First-principles data

| crystal | system | functional | m(SiO) within the atomic spheres at t = 6.9 fs [μ_B] | m(SiO) within the atomic spheres at t = 15.03 fs [μ_B] | m(SiO) within the atomic spheres at t = 25.76 fs [μ_B] | m(SiO) within the atomic spheres at t = 41.68 fs [μ_B] | m(SiO) within the atomic spheres at t = 62.26 fs [μ_B] | m(SiO) within the atomic spheres at t = 84.2 fs [μ_B] |
|---|---|---|---|---|---|---|---|---|
| (10-10) surface of β-phase Si3N4, originally clean, then O-substituted (2 N replaced by 3 O, 0.8 per nm²) | recoil ejection of SiO from the surface, 14.74 eV outward normal kick, whole SiO moiety with shared ligands, anchored by 3 Si-N and 1 O-Si bonds, Si 1.21 Å below the highest atom, 1.32 nm² cell, 0 K, 1 trajectory | r2SCAN molecular dynamics | 0.00 | 0.00 | 0.29 | 0.38 | 0.10 | 0.00 |